r2SCAN with semicore states gives the 60 Ga atoms in amorphous ternary oxide containing indium and gallium in a mole ratio of 1 to 5 (defect-free, quenched sample 5) (remark: such values missed their lab check; a learned potential made the glass) a mean size of the quadrupole coupling C_Q of ⁷¹Ga (over all) of 19.0 MHz, a mean size of the quadrupole coupling C_Q of ⁷¹Ga (over the 34 bonded to 4 O) of 18.7 MHz and a mean size of the quadrupole coupling C_Q of ⁷¹Ga (over the 25 bonded to 5 O) of 18.5 MHz. LAK on r2SCAN geometries predicts that the 24 Ga atoms in amorphous In-Ga oxide (In:Ga = 2:1) (defect-free, quenched sample 3) (remark: such values missed their lab check; a learned potential made the glass) has a mean size of the quadrupole coupling C_Q of ⁷¹Ga (over all) of 18.9 MHz, a mean size of the quadrupole coupling C_Q of ⁷¹Ga (over the 12 bonded to 4 O) of 18.3 MHz and a mean size of the quadrupole coupling C_Q of ⁷¹Ga (over the 10 bonded to 5 O) of 21.1 MHz. LAK on r2SCAN geometries predicts that the 6 Ga atoms in amorphous indium gallium zinc oxide with an atomic ratio of In:Ga:Zn = 10:1:1 (defect-free, quenched sample 5) (remark: such values missed their lab check; a learned potential made the glass) has a mean size of the quadrupole coupling C_Q of ⁷¹Ga (over all) of 16.3 MHz and a mean size of the quadrupole coupling C_Q of ⁷¹Ga (over the 5 bonded to 4 O) of 16.1 MHz. r2SCAN with semicore states gives the 14 Ga atoms in amorphous In-Ga-Zn oxide (In:Ga:Zn = 3:1:1) (defect-free, quenched sample 5) (remark: such values missed their lab check; a learned potential made the glass) a mean size of the quadrupole coupling C_Q of ⁷¹Ga (over all) of 17.8 MHz, a mean size of the quadrupole coupling C_Q of ⁷¹Ga (over the 9 bonded to 4 O) of 20.5 MHz and a mean size of the quadrupole coupling C_Q of ⁷¹Ga (over the 4 bonded to 5 O) of 14.1 MHz. LAK on r2SCAN geometries predicts that the 60 Ga atoms in amorphous ternary oxide containing gallium and zinc in a mole ratio of 5 to 1 (defect-free, quenched sample 4) (remark: such values missed their lab check; a learned potential made the glass) has a mean size of the quadrupole coupling C_Q of ⁷¹Ga (over all) of 16.4 MHz, a mean size of the quadrupole coupling C_Q of ⁷¹Ga (over the 31 bonded to 4 O) of 17.8 MHz and a mean size of the quadrupole coupling C_Q of ⁷¹Ga (over the 28 bonded to 5 O) of 15.4 MHz. LAK on r2SCAN geometries predicts that the 12 Ga atoms in amorphous indium gallium zinc oxide with an atomic ratio of In:Ga:Zn = 2:1:3 (defect-free, quenched sample 4) (remark: such values missed their lab check; a learned potential made the glass) has a mean size of the quadrupole coupling C_Q of ⁷¹Ga (over all) of 14.9 MHz and a mean size of the quadrupole coupling C_Q of ⁷¹Ga (over the 10 bonded to 4 O) of 14.6 MHz.